DFT results

[r2SCAN+U] DyMnO3 (P63cm) (remark: 4f moments left out; the magnetic order is undecided): largest atomic moment = 3.27 μB, magnetisation = 0.25 T, lead of parallel spins over the best other order = -17 meV per magnetic atom
[DFT (r2SCAN)] CrGeO₃ (P-31m): volume = 12.4 Å³ per atom
[DFT (r2SCAN)] vanadium chromium aluminum boride VCrAlB₂ (Cmcm): net moment = 0.00 μB per atom
[linear response in r2SCAN] NdSb2 (Cmce): electron-phonon coupling λ in r2SCAN = 0.34
[r2SCAN+rVV10] Lu2IrIn (Fm-3m): shear modulus = 38 GPa, Young's modulus = 103 GPa
[r2SCAN+rVV10] lithium zinc molybdenum nitride Li₆Zn₅Mo₁₁N₂₂ (P3m1): shear modulus = 95 GPa, Young's modulus = 247 GPa
[anisotropic Eliashberg theory in r2SCAN] Ti₃C₂Se (P6₃/mmc): superconducting temperature by anisotropic Eliashberg theory in r2SCAN = 0.0 K
[r2SCAN+U] cesium thallium nickel oxide Cs₂TlNiO₃ (P-1): largest atomic moment = 1.81 μB, magnetisation = 0.00 T, lead of parallel spins over the best other order = -10 meV per magnetic atom
[r2SCAN+rVV10] barium silver phosphide Ba₈AgP₅ (I-4): net moment = 0.00 μB per atom
[Boltzmann equation in PET-OMat, on a structure that the potential relaxed and DFT didn't] silver ferrite (R-3m), temperature: 300: mean lattice thermal conductivity at 300 K by the Boltzmann equation in a learned potential = 19.06 W/(m K), lattice thermal conductivity in its best direction at 300 K by the Boltzmann equation in a learned potential = 25.07 W/(m K), lattice thermal conductivity in its worst direction at 300 K by the Boltzmann equation in a learned potential = 16.06 W/(m K), ratio of the best direction's lattice thermal conductivity to the worst's at 300 K by the Boltzmann equation in a learned potential = 1.56, mean lattice thermal conductivity with one isotope of each element at 300 K by the Boltzmann equation in a learned potential = 19.26 W/(m K), mean width of the phonons, as a share of their frequency, at 300 K by the Boltzmann equation in a learned potential = 1.69 %
[Boltzmann equation in r2SCAN] hafnium germanate (Cmmm), temperature: 300, grain: 20: mean lattice thermal conductivity at 300 K by the Boltzmann equation in r2SCAN = 20.88 W/(m K), lattice thermal conductivity in its worst direction at 300 K by the Boltzmann equation in r2SCAN = 16.80 W/(m K), ratio of the best direction's lattice thermal conductivity to the worst's at 300 K by the Boltzmann equation in r2SCAN = 1.49, mean width of the phonons, as a share of their frequency, at 300 K by the Boltzmann equation in r2SCAN = 1.90 %, share of the lattice thermal conductivity that is tunnelling between modes at 300 K by the Boltzmann equation in r2SCAN = 2.00 %, mean lattice thermal conductivity in r2SCAN at 300 K in grains of 20 nm = 7.4 W/(m K)
[DFT (r2SCAN)] potassium sodium silicide KNa₃Si₈ (P6/mmm): contrast of the reflectance between polarisations at 633 nm = 40 points, redness a* less yellowness b* = 32
[Boltzmann equation in the hybrid HSE06+D3] SnGeO₃ (R-3), temperature: 300: mean lattice thermal conductivity at 300 K by the Boltzmann equation in HSE06 = 19.59 W/(m K), mean width of the phonons, as a share of their frequency, at 300 K by the Boltzmann equation in HSE06 = 1.10 %, share of the lattice thermal conductivity that is tunnelling between modes at 300 K by the Boltzmann equation in HSE06 = 1.00 %
[DFT (r2SCAN)] intermetallic Fe₂VAl (I-4m2): shear modulus = 47 GPa, Young's modulus = 126 GPa
[hybrid DFT (HSE06)] Cu2GaBS4 (Pna21): calculated band gap = 2.61 eV
[AMSET without the carriers' screening of phonons (r2SCAN's bands fitted to HSE06's, with spin-orbit coupling)] SnPbGeTe₃ (Cm), temperature: 600, bands: hse06, carriers: holes, doping: 19: rate at which polar phonons scatter holes in the pure crystal at 600 K = 63.1 per ps, Seebeck coefficient with 10¹⁹ holes per cm³ at 600 K by AMSET = 314 μV/K